Computed values

fcc Cu | r²SCAN | density of states within about 0.2 eV of the Fermi level 0.283 states/eV per atom | mean Fermi velocity 11.53 10⁵ m/s | shear modulus (Hill average) 57.47 GPa | Young's modulus (Hill average) 154.4 GPa | elastic constant C11 201.6 GPa | elastic constant C12 145.2 GPa [experimental value: shear modulus = 48.3 GPa (fcc), Young's modulus = 123 GPa (approximate), C11 = 170 GPa (fcc, single crystal, listed beside 0 K calculations), C12 = 121.4 GPa (fcc)]
InGaPSb (P3m1, no. 156) | GGA-PBEsol | density of states within about 0.2 eV of the Fermi level 0.176 states/eV per atom